{"formula": "α-cristobalite SiO2(101) with 4.9 single silanols per nm²", "case": "band of the Si-O stretch of OH bonded to Si (3 modes per cell) at the reacting site after the step O-HfCl3* + MeNH2 → O-HfCl2(NHMe)* + HCl (earlier: HfCl4 binds at O-H and loses Cl as HCl), 1.6 nm² cell", "xc": "rev-vdW-DF2", "remark": "the product may have lower forms", "mean length of the bonds involved in the stretch [angstrom]": 1.631}